Computed values

PtPdSe4 (C2/m, #12), (100)-plane biaxial strain: +1.5% / r2SCAN+D3(BJ)-ATM / DOS within ~0.2 eV of E_F 0.310 states/eV per atom / energy difference ΔE with respect to the unstrained lattice 4.726 meV atom⁻¹ / ⟨σ_∥⟩ (tension positive) 2.429 GPa
MnInSn (I4mm) / WC / DOS within ~0.2 eV of E_F 0.674 states/eV per atom / Fermi velocity averaged over the Fermi surface 4.965 10⁵ m/s / spin polarization near the Fermi level -26.98 % / largest atomic spin magnetic moment 3.211 Bohr magnetons